| Compound | Space group | Case | Method | Remark | Result | lab value |
|---|---|---|---|---|---|---|
| Ga3AlAsSb3 | P3m1, trigonal | uniaxially strained by -1% along [11-20] | PET-OMAD-S (machine-learned potential) | - | softest optical mode frequency at q = 0 (negative if unstable) 36.95 cm^-1 | - |
| LaYO2H2 | P-4m2, tetragonal | SL with (m, n) = (2, 2) | GGA-PBEsol | - | formation energy from the elements -2.3 eV per atom | - |
| Ta-Nb compound TaNb3 | Cmcm, orthorhombic | - | r²SCAN | - | N(E) within ~0.2 eV of EF 1.426 states/eV per atom | - |
| As2S2Se | R-3m, rhombohedral | - | HSE06+D3 | without LO-TO splitting | highest Γ-point phonon frequency 345 cm^-1 | - |
| ScAuZnIn | F-43m | - | GGA-PBEsol | - | single-crystal elastic constant C44 54.95 GPa; direction-averaged Drude plasma frequency 5.503 eV; direction-averaged ρλ 13.65 10⁻¹⁶ Ω m²; Poisson's ratio (Hill) 0.370 | - |
| cubic perovskite BaMoO3 | - | uniaxially strained by -2% along [111] | r²SCAN | - | unit-cell edge length a 4.028 Å; density ρ 7.149 g cm⁻³; mean distance to the closest neighbouring atom 2.176 Å; d_min(Mo–first shell) 2.014 Å; maximum distance from Mo to its first-shell neighbors 2.014 Å; mean lateral strain ε_lat 0.599 % | unstrained BaMoO3 (cubic perovskite, Pm-3m): density 7.08 g/cm³ (theoretical density); unstrained BaMoO3 (perovskite type, Pm-3m): a = 4.04 Å |
| InGa3Sb2 (indium gallium antimonide) | P-3m1, trigonal | - | SevenNet-l3i5 (machine-learned potential) | - | incompressibility 36 GPa | - |
| In2Al3P5 | I-4m2 | at 1 GPa | LDA | doubtful: the result may owe much to the strain of another method's geometry | theoretical bandgap energy 1.4 eV | - |
| InCuHgSiS4 | I-4, tetragonal | lattice fixed to that of AgCuHgSiS4 | GGA-PBEsol | - | softest optical mode frequency at q = 0 (negative if unstable) -54.97 cm^-1 | - |
| Sc-Zr-Zn-Hg compound Sc8Zr2ZnHg | I4/mmm, tetragonal | - | HSE | - | cell volume per atom 23 Å³/atom | - |
| MgCd3SeTe3 | Cm, monoclinic | - | AM05 | - | conduction-band effective mass 0.09 m_e | - |
| Sr-Y-Ga compound SrYGa | P4/nmm, tetragonal | - | HSE | - | theoretical bandgap energy 0.0 eV | - |
| Mg2Si2PSbAs2 | C2, monoclinic | - | HSE | - | conduction-band effective mass 0.29 m_e | - |
| gallium germanium telluride | C2/m, monoclinic | [100] axis strained by +2.25%, remaining dimensions unchanged | r2SCAN+rVV10 | - | E_strain 4.152 meV/atom; uniaxial tensile stress (negative in compression) 2.096 GPa | - |
| GeSiO4 | Cmmm, orthorhombic | -0.8% equibiaxial strain in (010) | r²SCAN | - | E_strain 3.204 meV/atom; average in-plane stress (σxx + σyy)/2 (tensile > 0) -6.886 GPa | - |
| Zr-Co compound Zr2Co | I4/mcm, tetragonal | - | BEEF-vdW | - | N(E) within ~0.2 eV of EF 1.299 states/eV per atom | - |